Calculated properties

LDA predicts that Cd4S3O (Pm-3m) (remark: doubtful: it includes the strain energy of another functional's geometry) has a mixing enthalpy with respect to Fm-3m CdO and Fm-3m CdS of 127.4 meV per atom.